Computed values

According to r2SCAN+rVV10, Tl2HgS4 in I-4 has a computed minimum direct band gap of 0.56 eV.
According to r²SCAN, Fe9Sn in I4/m has a ρ of 8.18 g/cm³, a decomposition energy ΔEd (compound minus competing phases) of 46 meV per atom, a crystal binding energy relative to isolated atoms of 4.48 eV per atom and a total DOS at the Fermi energy of 0.48 per eV per atom.